Calculated properties

Within HSE, vanadium at an interstitial site in diamond-cubic Ge (space group Fd-3m) (at the measured lattice, charge +2, spin 3/2, about Td symmetry, nucleus: Ge with 4 Ge at 2.44 to 2.52 Å and 1 V at 2.58 Å, 2.58 Å from the atom with the most spin, mean of 4 alike) (remark: the isotropic part lacks core polarization) is found to have a ⁷³Ge principal hyperfine coupling constant of smallest magnitude of 4.63 MHz, an intermediate-magnitude principal value of the ⁷³Ge hyperfine tensor of 4.63 MHz and a principal component of A(⁷³Ge) with the largest absolute value of 5.39 MHz.